Calculations on chalcopyrite cadmium silicon arsenide with a search for surface states (r2SCAN+rVV10) (remark: may differ on a face or cut of like energy) yield a calculated in-gap extent of unoccupied surface states below the bulk CBM of 0.31 eV, a calculated band gap narrowing due to occupied surface states of 0.00 eV and a calculated energy range of the band gap covered by surface states of 0.31 eV. With a search for surface states (r2SCAN), we obtain for tetragonal ordered InSb0.5P0.5 (I-42d) (remark: may differ on a face or cut of like energy; a narrow gap among heavy atoms, without spin-orbit coupling) a calculated in-gap extent of unoccupied surface states below the bulk CBM of 0.00 eV, a calculated band gap narrowing due to occupied surface states of 0.00 eV and a calculated energy range of the band gap covered by surface states of 0.00 eV. With a search for surface states (r2SCAN+rVV10), we obtain for trigonal InSiSe3 (P-31m) a calculated in-gap extent of unoccupied surface states below the bulk CBM of 0.00 eV, a calculated band gap narrowing due to occupied surface states of 0.00 eV and a calculated energy range of the band gap covered by surface states of 0.00 eV. Calculations on tetragonal AgZn2GaSe4 (I-42m) with a search for surface states (r2SCAN+rVV10) (remark: may differ on a face or cut of like energy) yield a calculated in-gap extent of unoccupied surface states below the bulk CBM of 0.00 eV, a calculated band gap narrowing due to occupied surface states of 0.00 eV and a calculated energy range of the band gap covered by surface states of 0.00 eV. With a search for surface states (r2SCAN), we obtain for rhombohedral ZnSn(BO3)2 (R-3) (remark: may differ on a face or cut of like energy) a calculated in-gap extent of unoccupied surface states below the bulk CBM of 0.01 eV, a calculated band gap narrowing due to occupied surface states of 0.32 eV and a calculated energy range of the band gap covered by surface states of 0.33 eV. Calculations on pyrochlore Y2Ti2O7 (Fd-3m) with a search for surface states (r2SCAN) yield a calculated in-gap extent of unoccupied surface states below the bulk CBM of 0.00 eV, a calculated band gap narrowing due to occupied surface states of 0.20 eV and a calculated energy range of the band gap covered by surface states of 0.20 eV. With a search for surface states (r2SCAN), we obtain for orthorhombic Sr2CdSbP (Cmc2_1) a calculated in-gap extent of unoccupied surface states below the bulk CBM of 0.00 eV, a calculated band gap narrowing due to occupied surface states of 0.00 eV and a calculated energy range of the band gap covered by surface states of 0.00 eV. Calculations on Ga4SnSb2Te (I-42m) with a search for surface states (r2SCAN+rVV10) (remark: may differ on a face or cut of like energy; a narrow gap among heavy atoms, without spin-orbit coupling) yield a calculated in-gap extent of unoccupied surface states below the bulk CBM of 0.00 eV, a calculated band gap narrowing due to occupied surface states of 0.00 eV and a calculated energy range of the band gap covered by surface states of 0.00 eV.